DFT results

[r²SCAN] AlPtCo5Mo in Amm2, neutral Co antisite on the Mo site (Co_Mo), 32-atom cell (remark: doubtful): density of states within about 0.4 eV of the Fermi energy = 0.899 states/eV per atom, spin polarization near EF = -44.86 %, total magnetization of the cell = 26.34 Bohr magnetons, maximum atom-resolved spin moment = 1.911 Bohr magnetons
[PET-OMat-S (machine-learned potential)] Hg3Cd3S4Se2 in P3m1, Se-site P (P_Se) (next to 4 Cd), 1 in 6: substitution energy E_sub = 1.90 eV